DFT results

Within r²SCAN, TiMo₃Sn₂ (space group Pmm2) is found to have a crystal density of 7.39 g/cm^3, a signed distance to the hull of all other phases (positive above) of 103 meV per atom, an E_coh of 4.71 eV atom⁻¹ and a N(E_F) of 0.58 per eV per atom.
Within r2SCAN+rVV10, Cs4H2Te (space group Cmmm) is found to have a crystal density of 3.50 g/cm^3, a signed distance to the hull of all other phases (positive above) of 97 meV per atom and an E_coh of 2.11 eV atom⁻¹.
BaSn₂AsN (space group P1) was studied in r²SCAN, where its crystal density equals 4.74 g/cm^3, its signed distance to the hull of all other phases (positive above) equals 56 meV per atom, its E_coh equals 3.75 eV atom⁻¹ and its N(E_F) equals 0.12 per eV per atom.
TiMn7Ni8Sb8 (space group F-43m) was studied in r²SCAN, where its crystal density equals 7.58 g/cm^3, its signed distance to the hull of all other phases (positive above) equals 2 meV per atom, its E_coh equals 3.95 eV atom⁻¹ and its N(E_F) equals 0.30 per eV per atom.
Within r²SCAN, BaZrNbSe5 (space group P1) is found to have a crystal density of 5.39 g/cm^3, a signed distance to the hull of all other phases (positive above) of 110 meV per atom, an E_coh of 4.83 eV atom⁻¹ and a N(E_F) of 0.35 per eV per atom.
Cu3NiS5 (space group Cmcm) was studied in r2SCAN+rVV10, where its crystal density equals 4.57 g/cm^3, its E_coh equals 3.92 eV atom⁻¹ and its N(E_F) equals 0.237 per eV per atom.
Cs₃MgInSn₃ (space group Pnma) was studied in r²SCAN, where its crystal density equals 3.99 g/cm^3, its signed distance to the hull of all other phases (positive above) equals 49 meV per atom and its E_coh equals 2.30 eV atom⁻¹.
Within r²SCAN, LiAgGeO₂ (space group P2₁/c) is found to have a crystal density of 5.41 g/cm^3, a signed distance to the hull of all other phases (positive above) of 80 meV per atom, an E_coh of 4.27 eV atom⁻¹ and a N(E_F) of 0.07 per eV per atom.
In2Se3 (space group Cc) was studied in r2SCAN+rVV10, where its crystal density equals 5.33 g/cm^3 and its E_coh equals 3.34 eV atom⁻¹. Experiment gives In2Se3 (hexagonal) a density of 5.8 g/cm³ (298 K). Experiment gives In2Se3 (phase not stated) a cohesive energy of 3.05 eV per atom (heats of formation).
Within r²SCAN, CuAlSn2 (space group C2/m) is found to have a crystal density of 5.57 g/cm^3, a signed distance to the hull of all other phases (positive above) of 79 meV per atom, an E_coh of 3.54 eV atom⁻¹ and a N(E_F) of 0.17 per eV per atom.
LaAgMgSe3 (space group Cmcm) was studied in r2SCAN+rVV10, where its crystal density equals 6.10 g/cm^3, its signed distance to the hull of all other phases (positive above) equals 83 meV per atom and its E_coh equals 4.32 eV atom⁻¹.
Within r²SCAN, HoTi₂Al (space group P-1) (no spin) is found to have a crystal density of 5.87 g/cm^3 and a N(E_F) of 1.132 per eV per atom.